With r²SCAN, we obtain for SiO₂/Si(111) interface with a nearby oxygen vacancy (2.4 Å into the amorphous SiO2 from interface 1, at a site bonded to 2 Si) (remark: one site in one model; shallow levels aren't counted) a thermodynamically stable charge state across the entire band gap of Si of 0.00 e.
Calculations on perovskite PbTiO3 ((110) film at 0% biaxial strain, space group P1, pseudocubic axes a ≤ b, single domain at 0 K and fixed strain) with GGA-PBEsol (remark: the same calculation in r2SCAN+rVV10 missed its lab check; the cell is polar, so this may be a frozen ferroelectric's response) yield a lowest principal static dielectric constant of 27.9, an intermediate principal component of the diagonalized static dielectric tensor of 123 and a static relative permittivity εr (maximum principal value) of 271.
With GGA-PBEsol, we obtain for La-doped ferroelectric HfO₂ (Pca21, 6.25% cation substitution, 1.56% of O sites vacant for charge compensation) with dopants filling adjacent (001) cation planes one after another (stress-free, Hf30La2O63 cell, single domain, axis 1 the long one and 3 along the polarization as counted from fluorite) (remark: not checked against measurements) an elastic stiffness constant C44 of 84 GPa, an elastic stiffness constant C55 of 83 GPa and an elastic stiffness constant C66 of 117 GPa.
Calculations on a surface Hf atom (bonded to 5 O and N, and to O of the adsorbate; 1.3 Å below the adsorbate-free surface's top heavy atom) beside intact adsorbed RuO4 on amine-functionalized monoclinic HfO₂(001) bearing 3.8 bridging NH₂ and 3.8 bridging OH groups per square nanometer (coverage 0.95 per nm²) with PBEsol ΔSCF on r2SCAN+rVV10 geometries (remark: its lab check passed, but had no case like this; the surface is metastable, as it has a lower form; its calibration, in a metal, may not carry over; less sure for a transition metal in a compound) yield a Hf 4f7/2 core ionization energy (relative to the vacuum level of the surface with no adsorbate, calibrated using one experimental peak) of 20.25 eV.